Calculated properties

According to GGA-PBEsol, the (100) facet of famatinite-type Ga₃InN₄ (4.6 Å thick film) has a specific surface energy of 2.12 J/m^2.

According to PET-OMat-S (machine-learned potential), the (101̄0) facet of Ca₂Pd₆Sb₃ (No. 189) (13.2 Å thick film) has a specific surface energy of 0.48 J/m^2.

At the r²SCAN+D3(BJ)-ATM level, the (101) facet of AuIn₄Pd (No. 123) (3.7 Å thick film) shows a specific surface energy of 0.81 J/m^2.

According to HISS, the (110) surface of Cd3HgSe4 (Pmn21) (11.3 Å film) (remark: doubtful: it includes the strain energy of another functional's geometry) has a specific surface energy of 0.28 J/m^2.